According to r2SCAN+rVV10, EtI adsorbed on Si(100)-(2×1), with one OH and one H on each dimer, and every OH on the same side of the row (adsorbed without dissociation, 0.85/nm²) has a shortest O-H···I hydrogen bond length, from surface H to acceptor I of 2.53 angstrom, a largest change in I–C bond distance upon adsorption of 0.006 angstrom, a largest change in C–H bond distance upon adsorption of 0.001 angstrom and a largest change in C-C bond length on adsorption of 0.001 angstrom.
At the r2SCAN+rVV10 level, 1,2,4-triazole adsorbed on α-cristobalite SiO2(101) with 2.4 OSiMe3 and 2.4 OH per nm² (adsorbed without dissociation, 0.61/nm²) (remark: distant slab atoms move, so it may depend on the cell's size; one of several forms of this termination) shows a shortest O-H···N hydrogen bond length, from surface H to acceptor N of 1.73 angstrom, a largest change in N–H bond distance upon adsorption of 0.017 angstrom, a largest change in C–N bond distance upon adsorption of -0.009 angstrom and a largest change in N-N bond length on adsorption of -0.004 angstrom.
According to r2SCAN+rVV10, HF adsorbed at the a-Si₃N₄ surface with 4.3 nm⁻² F and 4.3 nm⁻² NH (adsorbed without dissociation, 0.86/nm²) (remark: one small patch, and a learned potential made the glass; the surface is metastable, as it has a lower form) has a shortest F-H···N hydrogen bond length, from adsorbate H to acceptor N of 1.68 angstrom and a largest change in F–H bond distance upon adsorption of 0.047 angstrom.
At the r2SCAN+rVV10 level, HCHO adsorbed on hydroxylated α-Al₂O₃(0001) with 15.3 × 10¹⁴ bridging OH per cm² (adsorbed without dissociation, 0.73/nm²) shows a closest H···O hydrogen-bonding contact, surface O-H as donor of 1.95 angstrom, a largest change in C–O bond distance upon adsorption of 0.018 angstrom and a largest change in C–H bond distance upon adsorption of -0.007 angstrom.
According to r2SCAN+rVV10, CoCp(CO)2 adsorbed on TiN(111), with a full layer of O in the places of the next N, and H on one O in three (coverage 1.08 per nm², intact) (remark: an idealized termination) has a closest H···O hydrogen-bonding contact, surface O-H as donor of 2.23 angstrom, a largest change in Co–C bond distance upon adsorption of 0.054 angstrom and a largest change in C-C bond length on adsorption of 0.024 angstrom.
At the r2SCAN+rVV10 level, dicobalt hexacarbonyl tert-butylacetylene adsorbed on hydroxylated anatase TiO2(001), with 4.7 terminal OH per nm² (adsorbed without dissociation, 0.78/nm²) (remark: the real surface's reconstruction is left out) shows a closest H···O hydrogen-bonding contact, surface O-H as donor of 2.10 angstrom and a largest change in Co–C bond distance upon adsorption of 0.015 angstrom.